r²SCAN run on orthorhombic ordered CrW0.5Mo0.5C2 [No. 25], Ni_Cr (site 2 of 2), sublattice concentration 1/8 finished: a = 2.739 Å, unit-cell edge length b = 2.827 Å, lattice constant c = 9.696 Å, avg. dopant–NN distance (6 neighbors) = 2.165 Å, volumetric strain based on volume per atom = 0.351 %
r²SCAN run on Pd5Cu5B2 [F-43m], C substituting for B, 1 in 4 finished: a = 10.51 Å, avg. dopant–NN distance (6 neighbors) = 2.142 Å, volumetric strain based on volume per atom = -0.170 %